In the lab, TaN (phase not stated) shows a work function of 4.3 eV (film, approximate, gate metal). When the θ-tantalum nitride (11-20) surface (7.3 Å thick film) is calculated with WC, the WF is 4.45 eV.
When the ordered Sc0.5Al0.5N (10-10) surface (space group R-3m, no. 166) (5.2 Å thick film) is calculated with DFT (LDA), the WF is 4.28 eV.
We ran DFT-PBE on the NiPd (11-20) surface (space group R-3m, no. 166) (5.3 Å thick film) and found that its WF is 4.53 eV.
We ran DFT-PBEsol on a (100) film of Fe2Ni3 (about 7 Å thick ({211} on the underlying cubic axes)) and found that its WF is 4.40 eV.